Q: What does rev-vdW-DF2 give for HF adsorbed on Si-terminated Mo3Si(110) precovered with 17.7 F per nm² (1.35 nm² surface supercell) (remark: the surface itself rearranges)?
A: The adsorbate F–H bond length is 0.94 Å.